Calculated properties

compound	system	method	remark	result
SiH3Cl(ads) on clean W(110)	coverage 0.88 per nm², reacted: split into SiH3 (on W) and Cl (on W), 1 Si-Cl bond opened	vdW-DF2	the same calculation in r2SCAN+rVV10 missed its lab check; other products may be lower	reactive adsorption energy E_ads vs. gas-phase adsorbate (more negative = stronger binding) -2.23 eV
polar o-Hf0.5Zr0.5O2 with 6.25% of the cations replaced by Ti	(001)-oriented film at +2% epitaxial strain, biaxial, one Hf15Zr15Ti2O64 special quasirandom structure, uniform switching through the t-phase	LDA	not checked against measurements; the tetragonal structure is no minimum here, so the path may pass by others	energy difference between the reversed and initial states at fixed dopant positions 2.4 meV per formula unit; c-axis spontaneous polarization, half the polarization change on switching 48.9 μC/cm2
single gas-phase pair of neutral Al and Ar atoms	lowest state found, referenced to the free atoms	scalar-relativistic MP2	not checked against measurements	potential energy of interaction with the atoms 2.8 Å apart 0.173 eV; potential energy of interaction with the atoms 3 Å apart 0.075 eV; potential energy of interaction with the atoms 3.25 Å apart 0.013 eV
gas-phase reaction LaPhCl2 → LaCl2 + Ph	-	PBE0-D3(BJ)	-	La-C bond distance to the departing ligand in the reactant complex 2.398 angstrom; cumulative Wiberg-Mayer bond order of the leaving ligand to the remaining fragment 0.82; relaxed stretching force constant of the bond being broken 157 N/m; Bader charge of the leaving ligand in the reactant -0.58 e; electronic bond dissociation energy without fragment relaxation 347 kJ mol⁻¹